{"formula": "amorphous Ga-Zn oxide (Ga:Zn = 5:1)", "case": "Ga atom (bonded to 5 O at 1.86 to 2.13 Å) (the higher in coupling of 2 such), defect-free, quenched sample 8", "xc": "r²SCAN", "remark": "such values missed their lab check; a learned potential made the glass", "quadrupole coupling C_Q of ⁷¹Ga [MHz]": -14.3, "field-gradient asymmetry η": 0.84}